First-principles data

Compound & System & Theory & Remark & Bader charge of Sb at its equilibrium site [e] & QTAIM atomic volume of Sb at the equilibrium position [Å^3] & m_Sb at the local minimum [μ_B] & Distance from Sb to its nearest neighbor at rest [Å] \\
\hline
interstitially incorporated Sb in amorphous Cu50Zr50 & initially placed in the largest voids and relaxed, averaged over sites & r²SCAN & a learned potential made the glass & -1.22 & 26.5 & 0 & 2.63 \\